Simulation summary

* AgAuLaPd (space group Pmmm, No. 47): PET-OMAD-S (machine-learned potential) (remark: doubtful: it relaxed to a cell whose proportions differ from the given one's by over 8%) volume 20.6 Å³ per atom
* LiYC (space group F-43m): PET-OMAD-S+D3(BJ) (machine-learned potential) volume 14.4 Å³ per atom
* BeS₂Zn (space group Pmc2₁, No. 26): PBEsol on HSE06 bands + SOC direction-averaged μe at room temperature 136.2 cm2/V·s, one-third of the trace of the hole mobility tensor at room temperature 70.12 cm2/V·s
* AsNiSc (space group F4̄3m, No. 216), ε_biax = -1.5% in the (001) plane, all other strains zero: r²SCAN average nearest-neighbor distance 2.486 angstrom, distance from arsenic to the closest atom in its first coordination shell 2.486 angstrom, longest As–X distance (X = first-shell neighbor) 2.486 angstrom
* AuBa₂La (space group P4/mmm, No. 123): AM05 calculated band gap 0.00 eV
* AgCNO (space group P2₁/m, No. 11), under uniaxial strain of -4.5% in the [100] direction: PET-MAD-S 1.6+D3(BJ) (machine-learned potential) strain energy per atom 2.888 meV/atom, tension-positive uniaxial stress -1.580 GPa
* CuScSi (space group P6₃/mmc, No. 194): PET-MAD-S 1.6 (machine-learned potential) volume 15.8 Å³ per atom
* Al₂InN₄Y (space group I4̄, No. 82), (001) plane strained biaxially by +4.5%: HSE calculated smallest valence-to-conduction band gap at the same k-point 2.966 eV, strain energy per atom 15.92 meV/atom, mean biaxial stress (tension positive) 3.727 GPa
* InRh₂Y₃ (space group P4/mmm, No. 123): optB88-vdW DOS within ~0.2 eV of EF 0.519 states/eV per atom
* AgAuCa₂Te₆Y₂ (space group Amm2, No. 38), ε_biax = +2% in the (001) plane, all other strains zero: r²SCAN strain energy per atom 6.827 meV/atom, mean biaxial stress (tension positive) 1.762 GPa
* As₆CdGe₃MgZn (space group P1, No. 1): GGA-PBEsol formation enthalpy -0.08 eV per atom
* Nb₆PtSn (space group Pm3̄, No. 200): OFR2 volume 17.6 Å³ per atom
* Be₃HgTe₆Zn₂ (space group P3m1, No. 156): GGA-PBEsol (remark: doubtful) average high-frequency dielectric constant 8.879, directionally averaged long-wavelength refractive index 2.980
* iridium dinitride (space group P2₁/c, No. 14), under uniaxial strain of -1.2% in the [010] direction: r²SCAN lowest zone-center optical phonon frequency (negative if imaginary) 177.8 1/cm
* Ag₄Ba₃SrTe₆ (space group Cm, No. 8): PET-OMAD-S (machine-learned potential) volume 31.4 Å³ per atom
* 15R-SiC (space group R3m), +0.8% uniaxial strain along [11-20]: HSE calculated band gap 2.77 eV [measured: unstrained SiC (15R, R3m): band gap = 2.9 eV (300 K)]
* Na2RuBr6 (space group R-3): PBEsol+DMFT long-time d-shell moment in the paramagnet (maximum over sites) 1.766 μ_B, maximum equal-time d-shell moment 2.158 μ_B
* AuGaS₄Sn (space group I4̄, No. 82): mBEEF calculated smallest valence-to-conduction band gap at the same k-point 1.253 eV
* BaLa2Cd (space group P4mm): optPBE-vdW (remark: doubtful) mean Fermi speed 2.607 10⁵ m/s
* GaAl5P5As (space group Cm), +2% biaxial strain in the (001) plane, other dimensions held: r²SCAN+D3(BJ) strain energy per atom 10.90 meV/atom, mean biaxial stress (tension positive) 4.062 GPa
* strontium disilicide (space group P6₃mc, No. 186): SOGGA DOS within ~0.2 eV of EF 0.154 states/eV per atom, polycrystalline shear modulus in the Voigt-Reuss-Hill approximation 39.08 GPa, polycrystalline Young's modulus (Hill) 97.12 GPa, second-order elastic constant C11 120.3 GPa, second-order elastic constant C12 53.36 GPa, second-order elastic constant C13 29.25 GPa
* RbLiZrF6 (space group P312): HSE (remark: doubtful) hole effective mass mh* harmonically averaged over directions 6.377 m₀
* In3GaP3As (space group Pm), -2.25% biaxial strain in the (001) plane: HSE longest In–X distance (X = first-shell neighbor) 2.626 angstrom, strain component in the direction normal to (001) 1.557 %
* Ag₇Sn (space group Fm3̄m, No. 225), ε_biax = +1.5% in the (111) plane, all other strains zero: SevenNet-0 (machine-learned potential) (remark: without LO-TO splitting) ω_max(Γ) 138 1/cm